| Crystal | Space group | System | Method | Remark | Result |
|---|---|---|---|---|---|
| amorphous SiO2 surface with an OH density of 4.1 nm⁻² | - | reaction Mo(cht)(CO)3 → Mo(cht)(CO)2* + CO (Mo(cht)(CO)3 = tricarbonyl(cycloheptatriene)molybdenum) at a full inhibitor layer of acetic acid (bound by AcOH + OH* → C2H3O2* + H2O; 3.4 per nm²), 1.45 nm² cell | rev-vdW-DF2//r2SCAN+rVV10 | not checked against measurements; a spectator ligand has slipped on or left its metal; a structure isn't fully relaxed; from a constrained structure, not a true saddle; one patch of a glass that a learned potential made; the slab has a lower form | transition-state energy (relative to the separated reactants) 1.72 eV; activation barrier (from the adsorbed state) 2.36 eV; shift of the transition-state energy by the inhibitor (inhibited less uninhibited surface, each at its best site) 0.90 eV |
| In-Ga-Zn oxide (amorphous, 3:1:2 metal atomic ratio) | - | O atom (neighbours In at 2.16 Å (which has 5 O), In at 2.16 Å (5 O), Ga at 2.17 Å (5 O), In at 2.24 Å (6 O)), defect-free, quenched sample 4, 1 eV broadening, energy scale calibrated to ZnO's measured peak | r2SCAN with half a core hole | such values missed their lab check; a learned potential made the glass | onset of the O K-edge absorption (where the cross-section reaches 0.25 Mb) 530.70 eV; centroid of the O K-edge absorption (over 528 to 548 eV) 538.66 eV; peak energy of the O K-edge absorption (1st of 3 peaks) 533.2 eV; peak energy of the O K-edge absorption (2nd of 3 peaks) 535.4 eV; peak energy of the O K-edge absorption (3rd of 3 peaks) 539.6 eV |
| indium zinc oxide (amorphous, 1 In per 3 Zn) | - | Zn atom (bonded to 4 O; 2.96 Å from the defect) at interstitial H (charge -1; as H on metal; nearest metals Zn at 1.8 Å, Zn at 1.9 Å, In at 2.1 Å, Zn at 2.9 Å and Zn at 3.0 Å) | HSE06 on r2SCAN geometries | such values missed their lab check; a learned potential made the glass; usually not the lowest form at this charge | quadrupole coupling C_Q of ⁶⁷Zn -28.4 MHz |
| monoclinic Ga2O3 | - | complex formed by a germanium atom occupying a gallium lattice site and a vacant gallium site, charge 0, spin 1, on the Ga site with 4 O at a mean 1.84 Å and the Ga site with 4 O at a mean 1.84 Å, about C2h symmetry, nucleus: Ga with 6 O at 1.92 to 2.08 Å, 1.98 Å from the atom with the most spin, mean of 4 alike | r2SCAN on HSE06 geometries | the isotropic part lacks core polarization; in a test radical the isotropic part was over 25% off the all-electron value | isotropic ⁶⁹Ga hyperfine coupling a -45.5 MHz; axial ⁶⁹Ga hyperfine coupling b (A∥ = a + 2b) -0.27 MHz |
| N in place of one Nb atom 3.3 Å below the Si-terminated NbSi2(10-12) surface | - | N relaxes off the site | rev-vdW-DF2 | this method missed its lab check on pure metals | substitution energy (N taken from gaseous NH3 minus 3/2 H2, Nb returned to solid Nb) 4.23 eV; segregation energy (from the like site 4.1 Å deep, negative if this site is favored) -0.72 eV |
| CuCl + SiH3 → Cu + SiH3Cl (abstraction, gas phase) | - | - | transition-state theory with Eckart tunneling on PW6B95-D3(BJ)//ωB97X-D3(BJ) | not checked against measurements; in ωB97M-V at 300 °C it's limited by collisions, so only an upper bound; overstated, as the saddle lies below the reactants | log10 of the rate constant in cm³ molecule⁻¹ s⁻¹ (100 °C, high-pressure limit) -9.3; log10 of the rate constant in cm³ molecule⁻¹ s⁻¹ (200 °C, high-pressure limit) -9.3; log10 of the rate constant in cm³ molecule⁻¹ s⁻¹ (300 °C, high-pressure limit) -9.3; log10 of the rate constant in cm³ molecule⁻¹ s⁻¹ (400 °C, high-pressure limit) -9.2 |
| β-SiC | - | niobium atom occupying a silicon lattice site, charge +1, no free-carrier scattering, 1e20 defects/cm³ | r2SCAN + T-matrix and Boltzmann transport | this method missed its lab check on dopants that give free carriers; the defect's scattering is probably a little low | mean phonon-defect scattering rate (2 THz) 0.68 ns⁻¹; mean phonon-defect scattering rate (3 THz) 5.4 ns⁻¹; mean phonon-defect scattering rate (4 THz) 43 ns⁻¹; mean phonon-defect scattering rate (6 THz) 290 ns⁻¹; mean phonon-defect scattering rate (8 THz) 100 ns⁻¹; mean phonon-defect scattering rate (12 THz) 67 ns⁻¹ |
| isolated system of one neutral carbon atom and one neutral bismuth atom | - | lowest electronic state found | scalar-relativistic r2SCAN | - | energy of the next electron configuration found above the lowest (0.2 Å apart) 0.88 eV; energy of the next electron configuration found above the lowest (0.25 Å apart) 0.76 eV; energy of the next electron configuration found above the lowest (0.3 Å apart) 1 eV; energy of the next electron configuration found above the lowest (0.8 Å apart) 0.36 eV; energy of the next electron configuration found above the lowest (0.9 Å apart) 0.55 eV; energy of the next electron configuration found above the lowest (2 Å apart) 0.53 eV |
| amorphous InGaZnO4 of low density (5.53 g/cm³) | - | In atom (neighbours O at 2.04, 2.15, 2.17, 2.21 and 2.26 Å; nearest metal In at 3.07 Å; 4.82 Å from the defect) at an O vacancy (charge +1; the missing O was bonded to 1 In and 2 Ga; nearest metals Ga at 1.7 Å, In at 1.8 Å, Ga at 2.5 Å, Zn at 3.4 Å and In at 3.4 Å) | HSE06 on r2SCAN geometries | not checked against measurements; a learned potential made the glass; this method's Ga and In couplings were 30 to 70% too small in two measured radicals; the isotropic part lacks core polarization; this form is never the stable one in HSE06 | isotropic ¹¹⁵In hyperfine coupling 119 MHz; principal ¹¹⁵In hyperfine value (smallest in size) 114 MHz; principal ¹¹⁵In hyperfine value (middle in size) 115 MHz; principal ¹¹⁵In hyperfine value (largest in size) 127 MHz |
| polar o-phase of ZrO2 (Pca2_1) with Ge substituting 6.25% of the cations and 1.56% of the O sites left vacant without charge compensation | - | stress-free, one quasi-random Zr30Ge2O63 cell, uniform polarization reversal with oxygen crossing the cation planes, through Pbcm | LDA | not checked against measurements | switching barrier 127.4 meV per formula unit; energy of the reversed state relative to the start, with the dopants left in place 4.1 meV per formula unit; spontaneous polarization (half the charge switched along c) 71.3 μC/cm² |
| SiHMe3 adsorbed on β-Si3N4(0001) with 6.0 NH2 and 6.0 NH per nm² | - | coverage 0.67 per nm², intact | rev-vdW-DF2//r2SCAN+rVV10 | not checked against measurements | adsorption energy (negative if bound) -0.36 eV |
| tetragonal LaCu4P3 | P4/nmm | r2SCAN structure | PBEsol + Boltzmann transport with a constant mean free path | the same calculation in r2SCAN missed its lab check; a component's sign depends on the scattering that is assumed | ordinary weak-field Hall coefficient at 295 K (negative if electron-like) (field along a) 14.3 ×10⁻¹⁰ m³/C; ordinary weak-field Hall coefficient at 295 K (negative if electron-like) (field along c) 2.02 ×10⁻¹⁰ m³/C; ordinary weak-field Hall coefficient at 295 K (negative if electron-like) (averaged over directions) 10.2 ×10⁻¹⁰ m³/C |
| O interstitial at the (114)[1-10] symmetric tilt GB in C11b WSi2 | - | one solute atom per 0.82 nm² | PBEsol | not checked against measurements | Rice-Wang change in the work of separation per solute atom (negative if embrittling) (solute at its most stable site on either fracture surface) -2.22 eV |
| Ti3P-type Ta3Si | - | - | RPBE//rev-vdW-DF2 | not checked against measurements | harmonic free energy of formation at 200 °C -0.420 eV/atom; harmonic free energy of formation at 300 °C -0.416 eV/atom; harmonic free energy of formation at 400 °C -0.412 eV/atom |
| hexagonal La2O3 | P-3m1 | N on O's site next to N on O's site, in its lowest form at each charge | r2SCAN | not checked against measurements | relaxation volume (charge +2, Fermi level at the valence band top) 16.8 Å³; relaxation volume (charge +2, Fermi level at the conduction band bottom) 17.4 Å³ |
| Al-terminated D022 Al3Ta(001) with a flat, clean surface | - | primitive surface cell | r2SCAN | not checked against measurements | fraction of electrons reflected into another band 0.03 |